Computed values

formula	space group	case	theory	remark	result
Rh2PdPt intermetallic	#160	-	r2SCAN	the magnetic order is undecided	highest magnetic moment on any atom 0.31 μ_B; μ_0M_s 0.17 T; absolute spin polarisation at the Fermi level 12 %; min(E_non-FM) − EFM 1 meV per magnetic atom
AcNiGe2	I41/amd	(101) surface, no spin	r2SCAN	-	γ_surf 1.1 J/m2